Simulation summary

Within r2SCAN+rVV10//rev-vdW-DF2, the reaction H2* → 2 H* on Mo(110) precovered with 3.6 Br per nm² (1.12 nm² cell) (remark: the same calculation in rev-vdW-DF2 missed its lab check on clean surfaces' barriers) is found to have an activation barrier from the adsorbed reactant of 0.06 eV, a reverse activation barrier from the separately adsorbed products of 1.20 eV, an energy of the transition state relative to the gas-phase reactant of -0.38 eV and an energy of the transition state less that on the clean surface, both relative to the gas of 0.07 eV. Within r2SCAN+rVV10//rev-vdW-DF2, the reaction WOCl2* → WOCl* + Cl* on Si-terminated tetragonal WSi2(112) (remark: the same calculation in rev-vdW-DF2 missed its lab check) is found to have an activation barrier from the adsorbed reactant of 0.10 eV. *CH₃C → *CH₂C + *H on the Al/Sc-terminated Al₃Sc(111) facet was studied in optB88-vdW//rev-vdW-DF2 (remark: the same calculation in rev-vdW-DF2 missed its lab check), where its activation barrier from the adsorbed reactant equals 0.65 eV. Within RPBE//rev-vdW-DF2, the dissociation of adsorbed MoCl into adsorbed Mo and Cl on the Si-terminated (112) surface of tetragonal MoSi₂ at an initial oxygen coverage of 12.1 atoms/nm² (1.24 nm² cell) (remark: the surface itself rearranges; the layer rearranges into a higher form than its reference, and a lower one may exist; an adsorbed atom has sunk below the surface; the layer has a lower arrangement that the search missed; the saddle has no imaginary mode on a rigid slab; may include a further rebuilding of the surface) is found to have an activation barrier from the adsorbed reactant of 0.05 eV. Ir(CH₂CHCH₂)(CO)₃* dissociation to Ir(CH₂CCH₂)(CO)₃* + H* on Si-terminated IrSi(011) (cell axes ordered b < a < c) was studied in r2SCAN+rVV10//rev-vdW-DF2 (remark: the same calculation in rev-vdW-DF2 missed its lab check), where its activation barrier from the adsorbed reactant equals 1.55 eV and its energy of the transition state relative to the gas-phase reactant equals -1.98 eV. the SiF₃CH₃* → CH₃* + SiF₃* step on the Si-terminated PtSi(011) surface, indexed with b < a < c was studied in r2SCAN+rVV10//rev-vdW-DF2 (remark: the same calculation in rev-vdW-DF2 missed its lab check), where its activation barrier from the adsorbed reactant equals 1.57 eV and its energy of the transition state relative to the gas-phase reactant equals 1.22 eV. *SiHCl₃ → *SiCl₃ + *H over W(110) was studied in r2SCAN+rVV10//rev-vdW-DF2 (remark: the same calculation in rev-vdW-DF2 missed its lab check; it probably has a faster way to split; the saddle is mainly another motion than the bond's breaking), where its activation barrier from the adsorbed reactant equals 0.18 eV and its energy of the transition state relative to the gas-phase reactant equals -0.54 eV. Within r2SCAN+rVV10//rev-vdW-DF2, Ta((CH₃)₃CNH)(NH₂)* → Ta(NH₂)* + (CH₃)₃CNH* on the N-terminated ε-TaN(101̄1) surface (remark: the same calculation in rev-vdW-DF2 missed its lab check) is found to have an activation barrier from the adsorbed reactant of 0.86 eV. the reaction COH* → CO* + H* on Al/Rh-terminated RhAl(110) was studied in optB88-vdW//rev-vdW-DF2 (remark: the same calculation in rev-vdW-DF2 missed its lab check), where its activation barrier from the adsorbed reactant equals 0.85 eV. Within RPBE//rev-vdW-DF2, the reaction cyclo[CH(SiCl)CHCHCHCH]* → (Cp)* + SiCl* on Ni/Si-terminated NiSi(010) (axes b < a < c) is found to have an activation barrier from the adsorbed reactant of 0.58 eV. Within rev-vdW-DF2, the PF* → F* + P* step on Si-terminated RhSi(011), a MnP-type structure indexed with b < a < c (remark: this method missed its lab check) is found to have an activation barrier from the adsorbed reactant of 0.39 eV. Within RPBE//rev-vdW-DF2, the reaction Al(EtCp)(CH3)2* → Al(CH3)2* + (EtCp)* on Al/Ir-terminated IrAl(110) is found to have an activation barrier from the adsorbed reactant of 0.47 eV and an energy of the transition state relative to the gas-phase reactant of -0.53 eV. the dissociation step *CH₂NH → *CH₂ + *NH on the (101̄5) facet of Ru was studied in optB88-vdW//rev-vdW-DF2 (remark: the same calculation in rev-vdW-DF2 missed its lab check), where its activation barrier from the adsorbed reactant equals 1.26 eV and its energy of the transition state relative to the gas-phase reactant equals -1.03 eV. the reaction HMe-amd* → Me-amd* + H* on Al-terminated θ-CuAl2(001) (HMe-amd: N,N'-dimethylacetamidine, Me-amd: N,N'-dimethylacetamidinate) was studied in optB88-vdW//rev-vdW-DF2 (remark: the same calculation in rev-vdW-DF2 missed its lab check), where its activation barrier from the adsorbed reactant equals 1.07 eV and its energy of the transition state relative to the gas-phase reactant equals -1.17 eV. the reaction CH3CH(CH3)NCH(O)CHNCH(CH3)CH3* → iPr-dad* + O* on Ni(111) (iPr-dad: 1,4-diisopropyl-1,4-diazabutadiene) was studied in optB88-vdW//rev-vdW-DF2 (remark: the same calculation in rev-vdW-DF2 missed its lab check), where its activation barrier from the adsorbed reactant equals 0.52 eV. Within rev-vdW-DF2, *CHCH₂CHC → *CCH₂CHC + *H over Rh(211) (remark: this method missed its lab check) is found to have an activation barrier from the adsorbed reactant of 0.47 eV.